Computed values

r²SCAN gives a Nb-for-Hf substitution adjacent to H in an interstitial position in monoclinic HfO2 in P21/c, No. 14 (charge 0) (remark: such values missed their lab check) an O 1s BE shift vs. the defect-free crystal in the initial-state approximation (single atom 1.9 Å from the defect centre, 3rd highest in value of 3 environments at this distance) of 0.08 eV, an initial-state O 1s core-level binding energy shift relative to the pristine crystal for an atom 1.9 Å from the defect center (2nd highest value among 3 inequivalent site types at that distance) of 0.24 eV, an initial-state O 1s BE shift vs. pristine bulk (one atom at 1.9 Å from the defect center, highest-valued of 3 distinct environments there) of 0.51 eV, an O 1s XPS binding energy shift from the pristine host (initial-state approximation, one atom 2.1 Å away from the defect center) of 0.07 eV, an O 1s XPS binding energy shift from the pristine host (initial-state approximation, one atom 2.8 Å away from the defect center) of 0.10 eV and an O 1s binding-energy shift from the defect-free crystal in the initial-state approximation (average of 2 atoms 2.9 Å from the defect center) of -0.01 eV.